Calculated properties

compound  symmetry  case  theory  remark  result
beta-silicon nitride  P6$_3$/m, hexagonal  substitutional manganese impurity at the silicon site (Mn$_\text{Si}$), charge -2, spin 5/2, about Cs symmetry, nucleus: Si with 4 N at 1.65 to 1.76 Å, 3.13 Å from the atom with the most spin, mean of 2 alike  HSE06  the isotropic part lacks core polarization  principal ²⁹Si hyperfine value (smallest in size) -2.93 MHz; principal ²⁹Si hyperfine value (middle in size) -3.34 MHz; principal ²⁹Si hyperfine value (largest in size) -4.57 MHz
SiCl$_3$N(CH$_3$)$_2$ adsorbed on Si-terminated IrSi(011) (axes b < a < c)  -  -  detailed balance with unit sticking on rev-vdW-DF2  this method missed its lab check on binding energies  log10 of the desorption rate constant in s⁻¹ (200 °C) 8.1; log10 of the desorption rate constant in s⁻¹ (300 °C) 9.9; log10 of the desorption rate constant in s⁻¹ (400 °C) 11.1
otherwise H-covered Si(001)-2×1, with one Ga atom just under the site  -  reaction B2H6(g) → BH3* + BH3(g) (dissociative adsorption) at the two atoms of one dimer (bare Si and bare Si), 2.36 nm² cell  HSE06-D3(BJ)//r2SCAN+rVV10  not checked against measurements  adsorption energy before reaction (negative if bound) -0.36 eV; reaction energy (from the separated reactants to the separated products) 1.30 eV; reaction energy (from the separated reactants to the separated products, at the best site found) 0.48 eV
chlorine substituting for oxygen in amorphous indium gallium zinc oxide (In:Ga:Zn = 3:2:1)  -  E$_F$ = CBM, chemical-potential references ½Cl$_2$, ½O$_2$  r2SCAN  a learned potential made the glass; not checked against measurements; some of its traps are shallow in r2SCAN, and may ionise in a larger cell  standard deviation over sites of the formation energy (charge -1) 0.81 eV
conversion of HCl + Sn(OH)$_3$(OIn(OH)$_2$(H$_2$O)) to In(OH)$_3$(H$_2$O) + SnCl(OH)$_3$ in water  -  1 M in pure H2O, no dissociation, no explicit solvent waters  ωB97M-V/SMD//B3LYP-D4  checked against only a few measurements  Gibbs energy of reaction at 25 °C -55.6 kJ/mol; electronic energy of reaction -38.4 kJ/mol
a-InGaO (In:Ga = 1:1)  -  Ga atom (bonded to 4 O at 1.79 to 1.93 Å), defect-free quenched configuration #2  r2SCAN with semicore states  such values missed their lab check; a learned potential made the glass  quadrupole coupling C_Q of ⁷¹Ga 23.6 MHz
isolated neutral Xe–Ir atom pair  -  lowest-energy electronic state found  scalar-relativistic r2SCAN  -  energy of the next electron configuration found above the lowest (2.6 Å apart) 0.04 eV; energy of the next electron configuration found above the lowest (2.8 Å apart) 0.03 eV
amorphous In-Zn oxide (In:Zn = 1:3)  -  O atom (bonded to 1 In and 3 Zn; to 1 In and 2 Zn without the defect; 3.38 Å from the defect) at an O vacancy (charge 0; the missing O was bonded to 1 In and 3 Zn; nearest metals Zn at 1.8 Å, Zn at 1.8 Å, Zn at 1.8 Å, In at 2.2 Å and Zn at 3.1 Å)  r2SCAN  not checked against measurements; a learned potential made the glass; includes a lasting rearrangement of the glass; with the core hole its sign may differ  initial-state O 1s binding-energy shift (relative to its element's mean in the defect-free film) -0.49 eV; initial-state O 1s binding-energy shift (relative to the same atom without the defect) 0.04 eV